GGA-PBEsol run on rhombohedral In2GaAl2P5 in R3m (remark: doubtful) finished: average electronic part of the relative permittivity = 9.835, mean phonon thermal conductivity κph at a temperature of 300 K = 29.01 W/(m·K), basal-plane (⊥ c) lattice thermal conductivity at room temperature = 34.84 W/(m·K), κL along the c axis at room temperature = 17.36 W/(m·K), isotropic average of the lattice thermal conductivity tensor at room temperature in the absence of isotopic disorder = 29.32 W/(m·K), directionally averaged long-wavelength refractive index = 3.136